First-principles data

BaSrRu2O6 (P63/mmc) by r2SCAN (remark: doubtful: the cell and its end members may not have kept one structure) → mixing energy relative to BaRuO₃ and SrRuO₃ in the P63/mmc structure 9.313 meV/atom